## gas-phase reaction CH3CH2OH + SiH(NH2)3 → H2 + Si(NH2)3(OCH2CH3), second reactant: a molecular model of a hydride on nitride; surface modeled: silicon nitride
transition-state theory with Eckart tunneling on PW6B95-D3(BJ)//ωB97X-D3(BJ) results
remark: not checked against measurements
common logarithm of the high-pressure limiting rate coefficient in cm³ molecule⁻¹ s⁻¹ at 100 °C: -29.9
common logarithm of the high-pressure limiting rate coefficient in cm³ molecule⁻¹ s⁻¹ at 200 °C: -26.8
common logarithm of the high-pressure limiting rate coefficient in cm³ molecule⁻¹ s⁻¹ at 300 °C: -24.8
common logarithm of the high-pressure limiting rate coefficient in cm³ molecule⁻¹ s⁻¹ at 400 °C: -23.4

## gas-phase reaction between WO2Cl2 and SiH4 yielding the addition product W(SiH3O)(OH)Cl2
transition-state theory with Eckart tunneling on PBE0-D3(BJ)//ωB97X-D3(BJ) results
remark: not checked against measurements; needs a change of spin, so may be far slower; may be far slower at low pressure; a path in another spin may be far faster; strong spin-orbit coupling is left out
base-10 logarithm of the bimolecular rate constant in cm³ molecule⁻¹ s⁻¹ for the singlet path at 100 °C in the high-pressure limit: -39.9
base-10 logarithm of the bimolecular rate constant in cm³ molecule⁻¹ s⁻¹ for the singlet path at 200 °C in the high-pressure limit: -34.4
base-10 logarithm of the bimolecular rate constant in cm³ molecule⁻¹ s⁻¹ for the singlet path at 300 °C in the high-pressure limit: -30.8
base-10 logarithm of the bimolecular rate constant in cm³ molecule⁻¹ s⁻¹ for the singlet path at 400 °C in the high-pressure limit: -28.2

## gas-phase reaction MoOF4 + B(OH)(OSiH3)2 → MoO(OB(OSiH3)2)F3 + HF, second reactant: a molecular model of boron's hydroxyl; surface modeled: silica
transition-state theory with Eckart tunneling on r2SCAN-D4//ωB97X-D3(BJ) results
remark: not checked against measurements
common logarithm of the high-pressure limiting rate coefficient in cm³ molecule⁻¹ s⁻¹ at 100 °C: -18.1
common logarithm of the high-pressure limiting rate coefficient in cm³ molecule⁻¹ s⁻¹ at 200 °C: -17.5
common logarithm of the high-pressure limiting rate coefficient in cm³ molecule⁻¹ s⁻¹ at 300 °C: -17.0
common logarithm of the high-pressure limiting rate coefficient in cm³ molecule⁻¹ s⁻¹ at 400 °C: -16.7

## the gas-phase oxidative addition Rh(acac)(CO) + H2O → RhH(acac)(OH)(CO), acac: acetylacetonate
transition-state theory with Eckart tunneling on PW6B95-D3(BJ)//ωB97X-D3(BJ) results
remark: the same calculation in ωB97M-V missed its lab check on rates; may be far slower at low pressure
common logarithm of the high-pressure limiting rate coefficient in cm³ molecule⁻¹ s⁻¹ at 100 °C: -16.6
common logarithm of the high-pressure limiting rate coefficient in cm³ molecule⁻¹ s⁻¹ at 200 °C: -16.0
common logarithm of the high-pressure limiting rate coefficient in cm³ molecule⁻¹ s⁻¹ at 300 °C: -15.6
common logarithm of the high-pressure limiting rate coefficient in cm³ molecule⁻¹ s⁻¹ at 400 °C: -15.3

## the gas-phase addition MoO2F2 + BCl3 → MoO(BCl2O)ClF2
transition-state theory with Eckart tunneling on CCSD(T)//ωB97X-D3(BJ) results
remark: not checked against measurements; a lower saddle may exist; may be far slower at low pressure; its basis overbinds saddles with such heavy atoms, so the barrier is probably too low
common logarithm of the high-pressure limiting rate coefficient in cm³ molecule⁻¹ s⁻¹ at 100 °C: -17.0
common logarithm of the high-pressure limiting rate coefficient in cm³ molecule⁻¹ s⁻¹ at 200 °C: -16.5
common logarithm of the high-pressure limiting rate coefficient in cm³ molecule⁻¹ s⁻¹ at 300 °C: -16.1
common logarithm of the high-pressure limiting rate coefficient in cm³ molecule⁻¹ s⁻¹ at 400 °C: -15.8

## the gas-phase abstraction Ru(CH2CHCHCH2)(PhEt) + OH → Ru(cyclo[C(CHCH3)CHCHCHCHCH])(CH2CHCHCH2) + H2O, PhEt: ethylbenzene
transition-state theory with Eckart tunneling on PBE0-D3(BJ)//ωB97X-D3(BJ) results
remark: not checked against measurements; in ωB97M-V at 300 °C it's limited by collisions, so only an upper bound; overstated, as the saddle lies below the reactants
common logarithm of the high-pressure limiting rate coefficient in cm³ molecule⁻¹ s⁻¹ at 100 °C: -9.3
common logarithm of the high-pressure limiting rate coefficient in cm³ molecule⁻¹ s⁻¹ at 200 °C: -9.2
common logarithm of the high-pressure limiting rate coefficient in cm³ molecule⁻¹ s⁻¹ at 300 °C: -9.2
common logarithm of the high-pressure limiting rate coefficient in cm³ molecule⁻¹ s⁻¹ at 400 °C: -9.2

## gas-phase ligand exchange Si(CH3)3(N(CH3)2) + SiH3N(CH3)2 → Si(CH3)2(N(CH3)2)2 + SiH3CH3
transition-state theory with Eckart tunneling on ωB97M-V//ωB97X-D3(BJ) results
remark: not checked against measurements
common logarithm of the high-pressure limiting rate coefficient in cm³ molecule⁻¹ s⁻¹ at 100 °C: -46.8
common logarithm of the high-pressure limiting rate coefficient in cm³ molecule⁻¹ s⁻¹ at 200 °C: -40.7
common logarithm of the high-pressure limiting rate coefficient in cm³ molecule⁻¹ s⁻¹ at 300 °C: -36.7
common logarithm of the high-pressure limiting rate coefficient in cm³ molecule⁻¹ s⁻¹ at 400 °C: -33.8

## gas-phase ligand exchange Pt(MeCp)(CH3)3 + SiH3N(CH3)2 → Pt(N(CH3)2)(MeCp)(CH3)2 + SiH3CH3
transition-state theory with Eckart tunneling on r2SCAN-D4//ωB97X-D3(BJ) results
remark: not checked against measurements
common logarithm of the high-pressure limiting rate coefficient in cm³ molecule⁻¹ s⁻¹ at 100 °C: -41.7
common logarithm of the high-pressure limiting rate coefficient in cm³ molecule⁻¹ s⁻¹ at 200 °C: -36.6
common logarithm of the high-pressure limiting rate coefficient in cm³ molecule⁻¹ s⁻¹ at 300 °C: -33.2
common logarithm of the high-pressure limiting rate coefficient in cm³ molecule⁻¹ s⁻¹ at 400 °C: -30.8

## the gas-phase oxidative addition Rh(CH2CHCH2)(CO)2 + H2O → RhH(CH2CHCH2)(OH)(CO)2
transition-state theory with Eckart tunneling on PBE0-D3(BJ)//ωB97X-D3(BJ) results
remark: the same calculation in ωB97M-V missed its lab check on rates; may be far slower at low pressure
common logarithm of the high-pressure limiting rate coefficient in cm³ molecule⁻¹ s⁻¹ at 100 °C: -38.1
common logarithm of the high-pressure limiting rate coefficient in cm³ molecule⁻¹ s⁻¹ at 200 °C: -32.9
common logarithm of the high-pressure limiting rate coefficient in cm³ molecule⁻¹ s⁻¹ at 300 °C: -29.5
common logarithm of the high-pressure limiting rate coefficient in cm³ molecule⁻¹ s⁻¹ at 400 °C: -27.0

## the gas-phase protolysis MoBr4 + HI → MoBr3I + HBr
transition-state theory with Eckart tunneling on PBE0-D3(BJ)//ωB97X-D3(BJ) results
remark: the same calculation in ωB97M-V missed its lab check on rates
common logarithm of the high-pressure limiting rate coefficient in cm³ molecule⁻¹ s⁻¹ at 100 °C: -19.6
common logarithm of the high-pressure limiting rate coefficient in cm³ molecule⁻¹ s⁻¹ at 200 °C: -18.2
common logarithm of the high-pressure limiting rate coefficient in cm³ molecule⁻¹ s⁻¹ at 300 °C: -17.2
common logarithm of the high-pressure limiting rate coefficient in cm³ molecule⁻¹ s⁻¹ at 400 °C: -16.5

## gas-phase abstraction Ru(PhEt)(chd) + OH → Ru(cyclo[C(CH2CH2)CHCHCHCHCH])(chd) + H2O, PhEt: ethylbenzene, chd: 1,3-cyclohexadiene
transition-state theory with Eckart tunneling on ωB97M-V//ωB97X-D3(BJ) results
remark: not checked against measurements; overstated, as the saddle lies below the reactants
common logarithm of the high-pressure limiting rate coefficient in cm³ molecule⁻¹ s⁻¹ at 100 °C: -13.2
common logarithm of the high-pressure limiting rate coefficient in cm³ molecule⁻¹ s⁻¹ at 200 °C: -13.3
common logarithm of the high-pressure limiting rate coefficient in cm³ molecule⁻¹ s⁻¹ at 300 °C: -13.3
common logarithm of the high-pressure limiting rate coefficient in cm³ molecule⁻¹ s⁻¹ at 400 °C: -13.2

## gas-phase reaction between MoO2Br2 and CH4 yielding the addition product Mo(CH3O)(OH)Br2
transition-state theory with Eckart tunneling on CCSD(T)//ωB97X-D3(BJ) results
remark: not checked against measurements; needs a change of spin, so may be far slower; may be far slower at low pressure; a path in another spin may be far faster; its basis overbinds saddles with such heavy atoms, so the barrier is probably too low
base-10 logarithm of the bimolecular rate constant in cm³ molecule⁻¹ s⁻¹ for the singlet path at 100 °C in the high-pressure limit: -57.9
base-10 logarithm of the bimolecular rate constant in cm³ molecule⁻¹ s⁻¹ for the singlet path at 200 °C in the high-pressure limit: -48.5
base-10 logarithm of the bimolecular rate constant in cm³ molecule⁻¹ s⁻¹ for the singlet path at 300 °C in the high-pressure limit: -42.3
base-10 logarithm of the bimolecular rate constant in cm³ molecule⁻¹ s⁻¹ for the singlet path at 400 °C in the high-pressure limit: -37.9

## gas-phase reaction HfCpCl3 + SiF(OH)(OSiH3)2 → Hf(OSiF(OSiH3)2)CpCl2 + HCl, second reactant: a molecular model of a silanol beside a fluoride; surface modeled: silica
transition-state theory with Eckart tunneling on PW6B95-D3(BJ)//ωB97X-D3(BJ) results
remark: not checked against measurements; overstated, as the saddle lies below the reactants
common logarithm of the high-pressure limiting rate coefficient in cm³ molecule⁻¹ s⁻¹ at 100 °C: -16.9
common logarithm of the high-pressure limiting rate coefficient in cm³ molecule⁻¹ s⁻¹ at 200 °C: -17.1
common logarithm of the high-pressure limiting rate coefficient in cm³ molecule⁻¹ s⁻¹ at 300 °C: -17.2
common logarithm of the high-pressure limiting rate coefficient in cm³ molecule⁻¹ s⁻¹ at 400 °C: -17.3

## gas-phase reaction between MoOCl3 and BH3 yielding the addition product MoH(BH2O)Cl3
transition-state theory with Eckart tunneling on CCSD(T)//ωB97X-D3(BJ) results
remark: not checked against measurements; part of the path wasn't followed, so the barrier may be higher; overstated, as the saddle lies below the reactants; may be far slower at low pressure; its basis overbinds saddles with such heavy atoms, so the barrier is probably too low
common logarithm of the high-pressure limiting rate coefficient in cm³ molecule⁻¹ s⁻¹ at 100 °C: -13.3
common logarithm of the high-pressure limiting rate coefficient in cm³ molecule⁻¹ s⁻¹ at 200 °C: -13.4
common logarithm of the high-pressure limiting rate coefficient in cm³ molecule⁻¹ s⁻¹ at 300 °C: -13.4
common logarithm of the high-pressure limiting rate coefficient in cm³ molecule⁻¹ s⁻¹ at 400 °C: -13.4

## homogeneous gas-phase protolytic reaction between SnCl4 and HCOOH producing Sn(HCOO)Cl3 and HCl
transition-state theory with Eckart tunneling on CCSD(T)//ωB97X-D3(BJ) results
remark: the same calculation in ωB97M-V missed its lab check on rates; its basis overbinds saddles with such heavy atoms, so the barrier is probably too low
common logarithm of the high-pressure limiting rate coefficient in cm³ molecule⁻¹ s⁻¹ at 100 °C: -20.9
common logarithm of the high-pressure limiting rate coefficient in cm³ molecule⁻¹ s⁻¹ at 200 °C: -19.4
common logarithm of the high-pressure limiting rate coefficient in cm³ molecule⁻¹ s⁻¹ at 300 °C: -18.4
common logarithm of the high-pressure limiting rate coefficient in cm³ molecule⁻¹ s⁻¹ at 400 °C: -17.7

## the gas-phase reaction HN(CH3)2 + Si(CH3)(OSiH3)3 → CH4 + Si(OSiH3)3(N(CH3)2), second reactant: a molecular model of a methyl; surface modeled: a low-k organosilicate
transition-state theory with Eckart tunneling on ωB97M-V//ωB97X-D3(BJ) results
remark: not checked against measurements
common logarithm of the high-pressure limiting rate coefficient in cm³ molecule⁻¹ s⁻¹ at 100 °C: -38.8
common logarithm of the high-pressure limiting rate coefficient in cm³ molecule⁻¹ s⁻¹ at 200 °C: -33.7
common logarithm of the high-pressure limiting rate coefficient in cm³ molecule⁻¹ s⁻¹ at 300 °C: -30.4
common logarithm of the high-pressure limiting rate coefficient in cm³ molecule⁻¹ s⁻¹ at 400 °C: -27.9

## gas-phase ligand exchange Ru(CH3)Cp(CO)2 + AlH3 → RuHCp(CO)2 + AlH2(CH3)
transition-state theory with Eckart tunneling on r2SCAN-D4//ωB97X-D3(BJ) results
remark: not checked against measurements
common logarithm of the high-pressure limiting rate coefficient in cm³ molecule⁻¹ s⁻¹ at 100 °C: -24.3
common logarithm of the high-pressure limiting rate coefficient in cm³ molecule⁻¹ s⁻¹ at 200 °C: -22.0
common logarithm of the high-pressure limiting rate coefficient in cm³ molecule⁻¹ s⁻¹ at 300 °C: -20.5
common logarithm of the high-pressure limiting rate coefficient in cm³ molecule⁻¹ s⁻¹ at 400 °C: -19.4

## gas-phase oxidative addition Mo(CH2CHCH2)Cp(CO) + CH3CH2I → Mo(CH2CHCH2)(C2H5)CpI(CO)
transition-state theory with Eckart tunneling on PW6B95-D3(BJ)//ωB97X-D3(BJ) results
remark: the same calculation in ωB97M-V missed its lab check on rates; may be far slower at low pressure; backside and radical paths weren't searched
common logarithm of the high-pressure limiting rate coefficient in cm³ molecule⁻¹ s⁻¹ at 100 °C: -22.3
common logarithm of the high-pressure limiting rate coefficient in cm³ molecule⁻¹ s⁻¹ at 200 °C: -20.9
common logarithm of the high-pressure limiting rate coefficient in cm³ molecule⁻¹ s⁻¹ at 300 °C: -20.0
common logarithm of the high-pressure limiting rate coefficient in cm³ molecule⁻¹ s⁻¹ at 400 °C: -19.4

## homogeneous gas-phase protolytic reaction between SiH2Cl2 and CH3OH producing SiHCl2OCH3 and H2
transition-state theory with Eckart tunneling on r2SCAN-D4//ωB97X-D3(BJ) results
remark: the same calculation in ωB97M-V missed its lab check on rates
common logarithm of the high-pressure limiting rate coefficient in cm³ molecule⁻¹ s⁻¹ at 100 °C: -27.4
common logarithm of the high-pressure limiting rate coefficient in cm³ molecule⁻¹ s⁻¹ at 200 °C: -24.7
common logarithm of the high-pressure limiting rate coefficient in cm³ molecule⁻¹ s⁻¹ at 300 °C: -22.9
common logarithm of the high-pressure limiting rate coefficient in cm³ molecule⁻¹ s⁻¹ at 400 °C: -21.6

## gas-phase formation of RhH(CH2CHCH2)2 and Al(CH2CHCH2)(CH3)2 from Rh(CH2CHCH2)3 and AlH(CH3)2 via ligand exchange
transition-state theory with Eckart tunneling on r2SCAN-D4//ωB97X-D3(BJ) results
remark: not checked against measurements
common logarithm of the high-pressure limiting rate coefficient in cm³ molecule⁻¹ s⁻¹ at 100 °C: -16.9
common logarithm of the high-pressure limiting rate coefficient in cm³ molecule⁻¹ s⁻¹ at 200 °C: -16.6
common logarithm of the high-pressure limiting rate coefficient in cm³ molecule⁻¹ s⁻¹ at 300 °C: -16.4
common logarithm of the high-pressure limiting rate coefficient in cm³ molecule⁻¹ s⁻¹ at 400 °C: -16.3

## the gas-phase oxidative addition Rh(acac)(CO) + CH3OH → RhH(CH3O)(acac)(CO), acac: acetylacetonate
transition-state theory with Eckart tunneling on PBE0-D3(BJ)//ωB97X-D3(BJ) results
remark: the same calculation in ωB97M-V missed its lab check on rates; may be far slower at low pressure
common logarithm of the high-pressure limiting rate coefficient in cm³ molecule⁻¹ s⁻¹ at 100 °C: -16.3
common logarithm of the high-pressure limiting rate coefficient in cm³ molecule⁻¹ s⁻¹ at 200 °C: -16.0
common logarithm of the high-pressure limiting rate coefficient in cm³ molecule⁻¹ s⁻¹ at 300 °C: -15.8
common logarithm of the high-pressure limiting rate coefficient in cm³ molecule⁻¹ s⁻¹ at 400 °C: -15.6

## gas-phase formation of TaH(CH3)2Cl2 and CH3SiH2SiH3 from Ta(CH3)3Cl2 and Si2H6 via ligand exchange
transition-state theory with Eckart tunneling on PW6B95-D3(BJ)//ωB97X-D3(BJ) results
remark: not checked against measurements
common logarithm of the high-pressure limiting rate coefficient in cm³ molecule⁻¹ s⁻¹ at 100 °C: -30.3
common logarithm of the high-pressure limiting rate coefficient in cm³ molecule⁻¹ s⁻¹ at 200 °C: -27.1
common logarithm of the high-pressure limiting rate coefficient in cm³ molecule⁻¹ s⁻¹ at 300 °C: -25.0
common logarithm of the high-pressure limiting rate coefficient in cm³ molecule⁻¹ s⁻¹ at 400 °C: -23.5

## the gas-phase abstraction ScCl3 + SiH3 → ScCl2 + SiH3Cl
transition-state theory with Eckart tunneling on r2SCAN-D4//ωB97X-D3(BJ) results
remark: not checked against measurements; in ωB97M-V at 300 °C it's limited by the products' separation, so only an upper bound; overstated, as the saddle lies below the reactants
common logarithm of the high-pressure limiting rate coefficient in cm³ molecule⁻¹ s⁻¹ at 100 °C: -19.2
common logarithm of the high-pressure limiting rate coefficient in cm³ molecule⁻¹ s⁻¹ at 200 °C: -17.2
common logarithm of the high-pressure limiting rate coefficient in cm³ molecule⁻¹ s⁻¹ at 300 °C: -15.9
common logarithm of the high-pressure limiting rate coefficient in cm³ molecule⁻¹ s⁻¹ at 400 °C: -15.0

## the gas-phase silylation CuCl + Si2H6 → Cu(SiH3) + SiH3Cl
transition-state theory with Eckart tunneling on PW6B95-D3(BJ)//ωB97X-D3(BJ) results
remark: not checked against measurements; overstated, as the saddle lies below the reactants
common logarithm of the high-pressure limiting rate coefficient in cm³ molecule⁻¹ s⁻¹ at 100 °C: -9.9
common logarithm of the high-pressure limiting rate coefficient in cm³ molecule⁻¹ s⁻¹ at 200 °C: -10.5
common logarithm of the high-pressure limiting rate coefficient in cm³ molecule⁻¹ s⁻¹ at 300 °C: -10.9
common logarithm of the high-pressure limiting rate coefficient in cm³ molecule⁻¹ s⁻¹ at 400 °C: -11.1